With RPBE//rev-vdW-DF2, we obtain for adsorbed Al(CH3CH(CH3)O)Cl on Al3Ti(110) with Al termination (remark: the same calculation in rev-vdW-DF2 missed its lab check) a formation energy E_f with respect to solid aluminum and gaseous CH4, H2O, HCl and H2 of -0.18 eV. Calculations on F on O's site in amorphous In-Ga oxide (In:Ga = 1:5) (at an O site originally bonded to Ga at 1.87 Å, Ga at 1.94 Å, In at 2.16 Å, Fermi level at the conduction band minimum, against ½F2 and ½O2) with HSE06 (relaxed in HSE06) (remark: a learned potential made the glass; not checked against measurements; one site in one model) yield a formation energy in charge state +1 of -0.03 eV and a formation energy in charge state -1 of -0.36 eV. With RPBE, we obtain for the Rh vacancy on fcc Rh(111) (ideal cut) (remark: not checked against measurements) a formation energy with respect to the bulk of 1.11 eV. With optB88-vdW//rev-vdW-DF2, we obtain for CCHCCHCHCC adsorbed on Ru(0001) precovered with 7.9 O per nm² (1.02 nm² cell) (remark: the same calculation in rev-vdW-DF2 missed its lab check on clean surfaces) a formation energy w.r.t. CH4(g) + H2(g) of 9.74 eV and an E_ads − E_ads(clean surface), positive if weaker of 2.42 eV. With rev-vdW-DF2, we obtain for cyclic surface species [CH(Si)CHCHCHCH] on the Si termination of NbSi2(10-12) (remark: this method missed its lab check) an energy of formation from SiH4(g), CH4(g) and H2(g) of 4.51 eV. Calculations on one extra H2O molecule (intact or dissociated into two OH groups) in amorphous In-Ga-Zn-O (In:Ga:Zn = 2:1:2) (at a site beside a void where it rests at charge 0 as two hydroxyls, with O bonded to Zn at 2.09 Å, In at 2.25 Å, In at 2.29 Å, and O bonded to Zn at 1.95 Å, In at 2.30 Å, Fermi level at the conduction band minimum, against water vapour) with DD-PBE0 (remark: a learned potential made the glass; not checked against measurements, and a related check on crystals missed; without dispersion; one site in one model) yield a formation energy in charge state 0 of -1.16 eV. Calculations on iPr-amd adsorbed on Co/Si-terminated CoSi2(110) (iPr-amd: N,N'-diisopropylacetamidinate) with r2SCAN+rVV10//rev-vdW-DF2 (remark: the same calculation in rev-vdW-DF2 missed its lab check) yield an energy of formation from CH4(g), NH3(g) and H2(g) of 5.77 eV. With DFT-HSE06, we obtain for an O vacancy with one H inside, in amorphous InGaO (cation ratio In:Ga = 2:1) (mean over 4 sites with 1 In + 2 Ga around the site, Fermi level at the conduction band minimum, against ½O2 and ½H2) (remark: a learned potential made the glass; not checked against measurements) a formation energy in charge state +1 of 2.79 eV. With HSE06+D3(BJ), we obtain for interstitial hydrogen near the interface between amorphous HfO2 and monolayer MoS2 (5.9 Å into the amorphous HfO2 from interface 2, bonded to 1 O at charge +1, bonded to 2 Hf at charge -1, Fermi level at the VBM of monolayer MoS2, against H2 molecules) (remark: one site in one model; not checked against measurements) a defect formation energy in charge state -1 of 3.80 eV. Calculations on CH2C(C)CH adsorbed on Al-terminated RuAl(100) precovered with 1.9 tmm per nm² (1.07 nm² cell, tmm: trimethylenemethane) with optB88-vdW//rev-vdW-DF2 (remark: the same calculation in rev-vdW-DF2 missed its lab check on clean surfaces) yield a formation energy w.r.t. CH4(g) + H2(g) of 5.69 eV and an E_ads − E_ads(clean surface), positive if weaker of -0.04 eV. Calculations on a +2 charged peroxide defect (self-trapped holes) in amorphous indium gallium zinc oxide (In:Ga:Zn = 3:1:1) (on atoms within a few Å of an O site at the top of the valence band, originally bonded to Zn at 1.88 Å, Zn at 1.97 Å, In at 2.09 Å, Fermi level at the conduction band minimum, against the perfect film) with DD-PBE0 (remark: a learned potential made the glass; not checked against measurements, and a related check on crystals missed; one site in one model) yield a formation energy in charge state +2 of 3.89 eV. Calculations on Mo(N(CH3)2)2N adsorbed on Mo/N-terminated β-Mo2N(001) with r2SCAN+rVV10//rev-vdW-DF2 (remark: the same calculation in rev-vdW-DF2 missed its lab check) yield a formation energy referenced to solid Mo and gas-phase CH4, NH3 and H2 of 1.82 eV.